compound  system  theory  remark  ΔBE(Zn 2p) relative to the Zn mean in the defect-free film [eV]
low-density amorphous InGaZnO₄ (5.24 g/cm³)  Zn atom (neighbours O at 1.89, 1.93, 2.16 and 2.24 Å; nearest metal Ga at 2.70 Å; 2.95 Å from the defect) at an O vacancy (charge +2; the missing O was bonded to 1 In, 1 Ga and 1 Zn; nearest metals In at 2.5 Å, Zn at 2.7 Å, Ga at 2.8 Å, Zn at 3.0 Å and In at 3.1 Å)  LAK ΔSCF on r2SCAN geometries  not checked against measurements; a learned potential made the glass; without the cell's charged background, about 0.2 eV higher per unit of positive charge  1.13